Calculated properties

| Crystal | System | Functional | Remark | Peak restoring force F_max on the ejecting fragment [eV/Å] | Rise of the departing fragment at the greatest force [angstrom] |
|---|---|---|---|---|---|
| initially bare α-Al2O3(0001), then modified (O replaced by 2 F: 5.1 per nm²) | recoil ejection of AlF from the surface, kick along the outward normal to the group AlF as a whole with ligands that it shared with its neighbours, which has 2 Al-O, 2 Al-F and 1 F-Al bonds to the surface and whose Al lies 1.70 Å below the highest atom, 1.37 nm² cell at 0 K, one trajectory after a recoil of 16.07 eV, the departing fragment being the kicked atoms with any ligands that hung on them, less any that have broken away | r2SCAN molecular dynamics | - | 10.49 | 0.70 |
| amorphous HfO2 with 6.7 OH per nm², then modified (added HCl: 6.7 per nm²) | recoil ejection of H3O from the surface, kick along the outward normal to the group H3O as a whole, which has no covalent bonds to the surface and whose O lies 0.41 Å below the highest atom, 1.19 nm² cell at 0 K, one trajectory after a recoil of 3.361 eV, the departing fragment being the kicked atoms with any ligands that hung on them, less any that have broken away | r2SCAN molecular dynamics | may be off, as the trajectory didn't conserve energy well; a learned potential made the glass | 5.17 | 3.95 |
| Si(110):H (1 H per top Si) + 1.6 HF/nm² | recoil ejection of F from the surface, kick along the outward normal to the F atom, which has 1 F-Si bond to the surface and is outermost, 1.25 nm² cell at 0 K, one trajectory after a recoil of 5.33 eV, the departing fragment being the kicked atoms with any ligands that hung on them, less any that have broken away | r2SCAN molecular dynamics | may be off, as the trajectory didn't conserve energy well | 4.34 | 1.54 |